Computed values

Zr2CAs (P63/mmc), on the lattice of Ti2CAs; LDA (VWN); density of states within about 0.2 eV of the Fermi level: 0.514 states/eV per atom
MoS3 (molybdenum trisulfide) (Imma); r2SCAN+SOC; density of states within about 0.2 eV of the Fermi level: 0.665 states/eV per atom